First-principles data

O-doped Σ17(530)[001] symmetric tilt grain boundary in bcc W, areal solute density 1.14 atoms/nm² / r2SCAN meta-GGA (remark: this method missed its lab check) / min. E_seg, E(most stable segregation site) − E(most stable site in bulk W): -2.97 eV